With BEEF-vdW, we obtain for Cu2VTa3 (No. 38) a calculated band gap of 0.00 eV.

With r²SCAN+rVV10, we obtain for manganese ditelluride (No. 164) a density of states within about 0.4 eV of the Fermi level of 0.377 states/eV per atom, a spin polarisation near the Fermi level of 63.23 % and a largest spin moment on one atom of 3.765 μB. When MnTe2 (cubic, Pa-3) is measured, the ordered moment is 5 μB (for Mn, 4.2 K).

Calculations on AlCrSe3 (No. 11) with rVV10 yield a net magnetic moment of 0.60 μB/atom.

Calculations on antimony substituting for tin (next to 2 Ge, 1 Si and 1 Sn) in Sn3Ge4Si5 (No. 8) (substituted fraction x = 1/6) with r²SCAN yield a density of states within about 0.4 eV of the Fermi level of 0.203 states/eV per atom.

With HSE06, we obtain for AgAuZr4(110) surface (No. 123) (4.6 Å thick) a density of states within about 0.2 eV of the Fermi level of 0.948 states/eV per atom.

Calculations on the (110) surface of CaLaYAg (P4mm) (7.7 Å film) with GAM (remark: doubtful: it includes the strain energy of another functional's geometry) yield a surface energy of 0.82 J/m2.

Calculations on Nb3S4 (No. 164) with HSE03 yield a density of states within about 0.2 eV of the Fermi level of 0.247 states/eV per atom.

Calculations on Sc2Ge(100) surface (No. 129) (10.1 Å thick) with HSE03 yield a work function of 3.25 eV.

Calculations on CdNaAs (No. 216) with PBEsol yield a shear modulus (Hill average) of 25.69 GPa, a Young's modulus (Hill average) of 64.76 GPa, an elastic constant C11 of 81.52 GPa, an elastic constant C12 of 26.84 GPa, an elastic constant C44 of 24.64 GPa and a Poisson's ratio (Hill average) of 0.261.

Calculations on Sc2SbS(11-20) surface (No. 160) (7.4 Å thick) with LDA yield a work function of 4.13 eV.

Calculations on W3Se5Te (Cm) with HSE06+D3 yield a density of 9.344 g/cm³, a mean distance to the nearest neighbour of 2.535 Å, a lattice constant a of 5.722 Å, a lattice constant b of 9.909 Å, a lattice constant c of 6.991 Å and a β of the conventional cell of 105.6 °.

Calculations on As substituting for O (site 1 of 3) in NaH3N2C2O3 (P21/m) (1 in 12) with LDA (remark: doubtful: it includes the strain energy of another functional's geometry) yield a substitution energy of 4.75 eV.

Calculations on Ga3PtBa(100) surface (No. 107) (13.4 Å thick) with HSE06 (remark: doubtful: it includes the strain energy of another functional's geometry) yield a surface energy of 0.84 J/m2.

Calculations on the (11-20) surface of CaZnSi (P63/mmc) (8.4 Å film) with LDA (remark: doubtful: the gap is so narrow that the bands may be crossed or inverted) yield a calculated smallest direct gap of 0.226 eV.

With HSE12s, we obtain for the (110) surface of HfTa3WC5 (I4mm) (4.5 Å film) (remark: doubtful) a density of states within about 0.2 eV of the Fermi level of 0.363 states/eV per atom.

Calculations on iridium substituting for aluminum (11-fold site) in Al3Cu2 (No. 164) (substituted fraction x = 1/18) with r²SCAN (remark: doubtful) yield a substitution energy of -1.37 eV.

Calculations on a neutral aluminum monovacancy in Al3CuNiPdZr3 (No. 174) (27-atom host supercell, chemical potentials taken from the elemental phases) with PET-OMat-S (machine-learned potential) yield a formation energy of 2.63 eV.

Calculations on the (100) surface of LaNiGe3 (I4mm) (6.6 Å film) with PET-OMat-S (machine-learned potential) yield a surface energy of 0.79 J/m2.

Calculations on an ultrathin sheet of hexagonal ditungsten trinitride (3L) with rVV10 yield a cleavage energy of 0.63 J/m2.

With HISS, we obtain for Au2InSn3 (P-6m2) a density of states within about 0.4 eV of the Fermi level of 0.394 states/eV per atom.

With GAM, we obtain for BeZn4S5 (R3m) a mean electron effective mass of 0.24 m_e.

With PBEsol, we obtain for vanadium(III) oxyfluoride (No. 62) a calculated band gap of 0.00 eV.

With HSE06, we obtain for V6Ti2C4As3P (No. 8) (remark: doubtful: the average over energy may be far from the value at the Fermi level itself, and can even change the other way) a density of states within about 0.4 eV of the Fermi level of 0.288 states/eV per atom.

Calculations on Ba2IrZnO6 (Fm-3m) with r²SCAN (remark: not the ground state) yield a formation energy of -2.00 eV/atom.

With PBEsol, we obtain for CoMnTiGe (No. 216) (remark: without LO-TO splitting) a highest zone-center phonon frequency of 284 cm-1.

Calculations on zinc-blende beryllium polonide(110) surface (12.3 Å thick) with HSE06 yield a calculated smallest direct gap of 2.480 eV.

Calculations on a neutral zinc monovacancy (site 1 of 2) in Zn2Rh4TiGe (No. 123) (simulation box of 32 atoms) with N12 yield a density of states within about 0.4 eV of the Fermi level of 0.273 states/eV per atom.

Calculations on Sn substituting for Pb (next to 2 S and 4 Te) in Pb6SSeTe4 (P1) (1 in 18) with BLYP (remark: doubtful: it includes the strain energy of another functional's geometry) yield a substitution energy of 0.43 eV.

Calculations on ordered ZrPtSi0.25Ge0.75 (No. 6) with PET-OMat-S (machine-learned potential) yield a volume of 17.2 Å³/atom.

With r²SCAN+SOC, we obtain for a neutral indium-on-selenium antisite in In3SbSe2 (No. 139) (simulation box of 30 atoms) a density of states within about 0.4 eV of the Fermi level of 0.272 states/eV per atom.

Calculations on a neutral Cu vacancy in MgLa2Cu2 (P4/mbm) (30-atom cell, from the pure elements) with r²SCAN yield a formation energy of 0.54 eV.

With r²SCAN, we obtain for silver substituting for vanadium (12-fold site) in V5Se4 (No. 87) (substituted fraction x = 1/15) a lattice constant a of 9.343 Å, a lattice constant c of 3.320 Å, a mean distance from the doped site to its 12 nearest neighbours of 2.745 Å and a change in volume per atom of 1.043 %.